r2SCAN+rVV10 gives a free-standing (0001) film of 5 cation layers cut from layered hexagonal (P63/mmc) GaN (indices based on a 3.3 × 3.3 × 4.7 Å unit cell, bare surfaces) (remark: not checked against measurements) a surface stress along the 3.31 Å cell edge (tensile positive) of 2.18 N/m, a surface stress f⊥ (perpendicular to the 3.31 Å cell edge, positive for tension) of 2.18 N/m and an absolute off-diagonal component of the surface stress tensor, with one axis along the 3.31 Å cell edge of 0.00 N/m.

HSE06 (relaxed in HSE06) + transition-state theory with r2SCAN prefactors predicts that an O vacancy in amorphous Ga-Zn oxide (Ga:Zn = 1:5) (150-atom sample no. 7) (remark: a learned potential made the glass; not checked against measurements; corrected for the glass's own relaxation) has an Ea(D) of the defect (q = +2, 100–400 °C) of 1.46 eV and a log10 of the diffusion pre-exponential factor D0 in cm²/s, charge state +2, 100 to 400 °C of -1.6.